Computed values

| Crystal | Space group | System | Method | Remark | Substitution energy [eV] |
|---|---|---|---|---|---|
| YAlCO | P6$_3$mc | arsenic-for-carbon substitution, 1 in 8 | DFT-LDA | doubtful: it includes the strain energy of another functional's geometry | 0.21 |
| Y5Si3 | Fmmm | Ga substituting for Si (10-fold site), 1 in 12 | optB88-vdW | doubtful: it includes the strain energy of another functional's geometry | 0.21 |
| Au3Ag7In2 | P2/m | Cd substituting for In, 1 in 4 | GGA-PBEsol | - | 0.19 |
| Ti$_4$P$_3$ | I$\bar{4}$3d | selenium-for-phosphorus substitution, 1 in 12 | r²SCAN | - | 0.76 |
| CaY$_2$ZrP$_4$ | P2/m | titanium-for-yttrium substitution (site 2 of 2), 1 in 8 | PET-OMAD-S (machine-learned potential) | - | 0.85 |
| rocksalt MgO | - | arsenic-for-magnesium substitution, 1 in 27 | DFT-LDA | doubtful: it includes the strain energy of another functional's geometry | 8.29 |
| Cu$_2$InAlO$_4$ | Pmma | silver-for-copper substitution (site 1 of 2), 1 in 8 | r²SCAN | - | 0.54 |
| TaMo6 | R-3 | Pb substituting for Ta, 1 in 5 | r2SCAN-L | doubtful: it includes the strain energy of another functional's geometry | 2.97 |
| BaMoO$_3$ | P6$_3$/mmc | scandium-for-molybdenum substitution, 1 in 8 | r²SCAN | - | -4.34 |
| SrNiAs$_2$ | C2/c | phosphorus-for-arsenic substitution (4-fold site), 1 in 16 | PET-OMat-S (machine-learned potential) | - | -0.12 |
| Sc$_4$TiN$_4$ | I4/m | tungsten-for-scandium substitution, 1 in 16 | GGA-PBEsol | - | 2.43 |
| bcc Fe | Im$\bar{3}$m | substitutional germanium, 1 in 32 | GGA-PBEsol | - | -0.62 |
| Zr$_6$CN | P$\bar{3}$1c | boron-for-nitrogen substitution, 1 in 4 | GGA-PBEsol | - | 3.62 |
| Pt$_2$SSe$_2$Te | Cm | phosphorus-for-sulfur substitution (site 1 of 2), 1 in 6 | rVV10 | - | 0.42 |
| zircon-type YVO$_4$ | - | gallium-for-vanadium substitution, 1 in 8 | GGA-PBEsol | - | 7.61 |
| wolframite-type ScTaO$_4$ | - | zinc-for-scandium substitution, 1 in 4 | DFT-LDA | doubtful: it includes the strain energy of another functional's geometry | 8.02 |